r²SCAN run on La2OS2 [Pnma] finished: atomic volume = 23.3 A^3/atom